First-principles data

| formula | symmetry | case | theory | remark | result |
|---|---|---|---|---|---|
| Ni-Al compound NiAl | Pm3̄m | substitutional Ga on the Al sublattice at an anti-phase boundary on (112), 1/2[111̄] translation across the fault plane | PBEsol on r2SCAN geometries | not checked against measurements | segregation energy (on the site nearest the fault plane, negative if bound) -0.133 eV |
| gas-phase dissociative ionization e⁻ + NbMe4 → NbMe3 + CH3⁺ + 2 e⁻ | - | - | PBE0-D3(BJ)//ωB97X-D3(BJ) | not checked against measurements | thermochemical threshold energy at 0 K 12.82 eV |
| non-polar orthorhombic (Pbcn) Hf0.5Zr0.5O2 with Y on 3.12% of the cation sites and Ta on 3.12% of the cation sites | - | stress-free, one quasi-random Hf15Zr15YTaO64 cell | r2SCAN+rVV10 | - | effective coordination number of Ta 5.7; mean bond length of Ta 1.988 Å; effective coordination number of O 2.9; mean bond length of O 2.086 Å |
| phosphosilicate glass with one P to eight Si (modelled as Si32P4O74) | - | reaction P=O + H2O → P(OH)-OH of one molecule with one P=O bond, at one 1.45 Å bond picked for a low transition state, with the attacked P bonded to 4 O, and the double bond's O to 1 P | r2SCAN+rVV10 | barely checked against measurements; the glass is a bond-switching model; probably about 0.2 eV too low, to judge by coupled cluster on molecules | transition-state energy (relative to the free gas and the empty glass) 0.69 eV; activation barrier (from the molecule's lowest state beside the bond) 1.27 eV |
| MnP-type PdGe | - | structure optimized with r2SCAN, axes chosen so that c > a > b | HSE | - | ballistic conductance per area (across the (001) plane) 0.402 ×10¹⁵ S/m²; ballistic conductance per area (across the (100) plane) 0.532 ×10¹⁵ S/m²; ballistic conductance per area (across the (010) plane) 0.499 ×10¹⁵ S/m²; ballistic conductance per area (across the (110) plane) 0.533 ×10¹⁵ S/m²; ballistic conductance per area (across the (101) plane) 0.513 ×10¹⁵ S/m²; ballistic conductance per area (across the (011) plane) 0.490 ×10¹⁵ S/m² |
| the reaction SiClF3* → SiF3* + Cl* on Ni-terminated δ-Ni2Si(100) (axes b < a < c) | - | - | harmonic transition-state theory on RPBE//rev-vdW-DF2 | - | log10 of the backward rate constant in s⁻¹ (300 °C, per site at unit coverages) 1.8; log10 of the reaction probability per collision from the gas (300 °C) -9.7 |
| amorphous In-Zn oxide (In:Zn = 2:1) | - | H that isn't a hydroxyl's at interstitial H (charge 0; with a neutral H atom or a hole on O) | HSE06 on r2SCAN geometries | a learned potential made the glass; such forms are almost never the stable ones; most sites ionize in HSE06 | isotropic ¹H hyperfine coupling (mean over 4 sites) 928 MHz; isotropic ¹H hyperfine coupling (lowest of 4 sites) 869 MHz; isotropic ¹H hyperfine coupling (highest of 4 sites) 1020 MHz; scatter (1σ) of the isotropic ¹H hyperfine coupling (over 4 sites) 64 MHz |
| Th at the coincidence-site interface formed by joining Ir(111) to Ti(0001) | - | 1 solute per 1.02 nm², 16:13 surface unit cell match, twist angle 13.9°, Ti strain 2.7% and 2.7% | r²SCAN | this method missed its lab check; an idealized interface, with no sites tried inside the Ti; the interface's composition is only metastable; a lower structure may exist; the conductor would break within itself first | Rice-Wang change in the work of separation per solute atom (negative if embrittling) (solute on the Ti fracture surface) 0.52 eV; change in the work of separation per area (solute on the Ti fracture surface) 0.08 J/m² |
| 2H-MoS2 | P63/mmc | Co on Mo's site, with the pure elements as reservoirs | r2SCAN+rVV10 with HSE06 band edges | not checked against measurements | formation energy with Fermi level in mid gap 4.12 eV; most stable charge with Fermi level in mid gap -1 e |
| the reaction Rh(CH2CHCH2)3* → Rh(CH2CHCH2)2* + CH2CHCH2* on Rh(111) | - | - | optB88-vdW//rev-vdW-DF2 | the same calculation in rev-vdW-DF2 missed its lab check; it probably has a faster way to split; the saddle is mainly another motion than the bond's breaking | activation barrier from the adsorbed reactant 0.46 eV; energy of the transition state relative to the gas-phase reactant -0.88 eV |
| amorphous indium gallium zinc oxide with an atomic ratio of In:Ga:Zn = 2:1:3 | - | O atom (bonded to 3 In and 1 Zn; to 2 In and 2 Zn without the defect; 3.20 Å from the defect) at interstitial H (charge +1; as a hydroxyl; nearest metals Zn at 2.4 Å, Zn at 2.4 Å, In at 2.7 Å, In at 2.8 Å and In at 2.8 Å) | r²SCAN | not checked against measurements; a learned potential made the glass; without the cell's charged background, about 0.2 eV higher per unit of positive charge; with the core hole its sign may differ | initial-state O 1s binding-energy shift (relative to its element's mean in the defect-free film) -0.55 eV; initial-state O 1s binding-energy shift (relative to the same atom without the defect) -0.19 eV |
| an isolated pair of neutral Ne and Rh atoms | - | lowest electronic state found, head-on collision, by centre-of-mass energy | scalar-relativistic r2SCAN | not checked against measurements | distance of closest approach (at 1000 eV) 0.4816 Å; distance of closest approach (at 3000 eV) 0.3154 Å |